First-principles data

α-quartz SiO2(0001) with 9.7 F per nm², etch step (*O)2SiF2 + FNO(g) → (*O)SiF3 + *ONO (FNO breaking the Si-O back bond), 1.44 nm² cell by HSE06-D3(BJ)//r2SCAN+rVV10 (remark: not checked against measurements) → energy of adsorption before reaction (negative = favourable) -0.12 eV, ΔE (separated reactants → product) 0.40 eV